{"compound": "reaction CF3CHF(g) → CF3CH(g) + F(g)", "system": "parent molecule: 1,2,2,2-tetrafluoroethyl radical", "method": "CCSD(T)//ωB97X-D3(BJ)", "remark": "not checked against measurements", "dissociation energy at 0 K [eV]": 5.12}
{"compound": "the gas-phase dissociation SiMe(OH)2 → SiMe(OH) + OH", "method": "B2GP-PLYP-D3(BJ)//ωB97X-D3(BJ)", "remark": "not checked against measurements", "dissociation energy at 0 K [eV]": 3.95}
{"compound": "gas-phase dissociation ZnEt2(AsH3) → ZnEt2 + AsH3", "method": "r2SCAN-D4//ωB97X-D3(BJ)", "remark": "not checked against measurements", "dissociation energy at 0 K [eV]": 0.11}
{"compound": "reaction HfCl(NH2)(g) → Hf(NH2)(g) + Cl(g)", "method": "r2SCAN-D4//ωB97X-D3(BJ)", "remark": "not checked against measurements; the spin-orbit correction may lower a closed shell slightly too much", "dissociation energy at 0 K [eV]": 5.31}